DFT results

Ca₂₃PdZr₄O₃₂ in #65 by r2SCAN0 → density 3.70 g/cm³, formation energy with respect to competing phases 35 meV atom⁻¹
CaZr4O9 in C2/m by r²SCAN → density 5.24 g/cm³, formation energy with respect to competing phases 102 meV atom⁻¹, cohesive energy 7.19 eV atom⁻¹
ScAl₃N₄ in #8 by r²SCAN → density 3.33 g/cm³, formation energy with respect to competing phases 160 meV atom⁻¹
ZrPd₂Si₂ in #139 by r²SCAN → density 7.57 g/cm³, formation energy with respect to competing phases 15 meV atom⁻¹, cohesive energy 5.46 eV atom⁻¹, N(EF) 0.46 per eV per atom
YAgSe2 in P212121 by r2SCAN+rVV10 → density 6.01 g/cm³, formation energy with respect to competing phases 12 meV atom⁻¹, cohesive energy 4.64 eV atom⁻¹; vs observed: density 5.79 g/cm³ (orthorhombic, AgErSe2 type, X-ray density)
Zn₃O(SO₄)₂ in #11 by r2SCAN+rVV10 → density 3.96 g/cm³, formation energy with respect to competing phases 19 meV atom⁻¹, cohesive energy 4.21 eV atom⁻¹
BiInO₂ in #74 by r2SCAN+rVV10 → density 8.03 g/cm³, formation energy with respect to competing phases 327 meV atom⁻¹, cohesive energy 3.87 eV atom⁻¹, N(EF) 0.11 per eV per atom
Pd₆BiSb in #51 by r²SCAN → density 12.02 g/cm³, formation energy with respect to competing phases 27 meV atom⁻¹, cohesive energy 3.98 eV atom⁻¹, N(EF) 0.51 per eV per atom